Within rigid-ion Morse (force field), barium strontium calcium oxide (Ba₂Sr₃CaO₆) (C2) is found to have a shear modulus (Hill average) of 38.53 GPa, a Young's modulus (Hill average) of 98.00 GPa, a highest zone-centre vibration of the computed cell of 472.7 cm⁻¹, an energy of mixing from Sr5CaO6 and Ba5CaO6 in the C2/m structure of 12.68 meV/atom, a Poisson's ratio (Hill average) of 0.272 and a longitudinal speed of sound in a polycrystal of 4.821 km/s.